{"formula": "CrLi₅F₈", "sg": "Cmmm", "xc": "r2SCAN+U", "m_h* (∥ a) [m_0]": 13}
{"formula": "C₆H₁₂N₂O₃", "sg": "P1̄", "xc": "r2SCAN+rVV10", "hole effective mass along a direction 21° from [111] [m_0]": 2.2, "hole effective mass along a direction 9° from [101̄] [m_0]": 7.0, "hole effective mass at 12° from the b axis [m_0]": 22}